| Compound | Symmetry | System | Theory | Effective nonlinear coefficient d_eff at 1064 nm in the optimum phase-matching direction [pm/V] | Nonlinear optical figure of merit d²/n³ for phase matching at 1064 nm [pm²/V²] | Powder SHG coefficient at 1064 nm [pm/V] | Maximum SHG coefficient d for parallel pump and harmonic polarizations at 1064 nm [pm/V] |
|---|---|---|---|---|---|---|---|
| CsKCdSiS4 | I-4 | wavelength: 1064 | at 1064 nm, r²SCAN carried to HSE06's gap by Miller's rule | 0.00 | 0.00 | 8.56 | 11.70 |